formula & case & functional & remark & result \\
\hline
F on O's site in amorphous InGaZnO4 & at an O site originally bonded to Ga at 1.89 Å, Zn at 1.95 Å, In at 2.12 Å & DD-PBE0 & a learned potential made the glass; not checked against measurements; one site in one model & transition level below conduction band (+1/-1) -0.97 eV \\
interstitial oxygen in amorphous gallium zinc oxide (Ga:Zn = 5:1) & at a site where it rests at charge 0 as a peroxide ion, with O bonded to Ga at 1.89 Å, and O bonded to Ga at 1.93 Å, Ga at 1.96 Å & HSE06 (relaxed in HSE06) & a learned potential made the glass; not checked against measurements, and a related check on crystals missed; the RPA puts such levels lower in energy; one site in one model & transition level below conduction band (0/-2) 1.32 eV \\
Cl_O in amorphous In-Ga-Zn-O (In:Ga:Zn = 2:1:2) & O site originally coordinated by Zn (1.98 Å) and two In (2.08 and 2.09 Å) & r²SCAN & a learned potential made the glass; not checked against measurements; one site in one model; in a larger cell the conduction band may take its electrons; the ion has left its site, so it's more like an interstitial near a neutral vacancy & transition level below conduction band (+1/-1) -0.63 eV \\
V_O in a-In$_2$O$_3$ & mean over samples & r²SCAN & a learned potential made the glass; not checked against measurements; the RPA puts such levels lower in energy; some of its traps are shallow in r2SCAN, and may ionise in a larger cell & transition level below conduction band (+2/0, between each charge's most stable site) -0.70 eV \\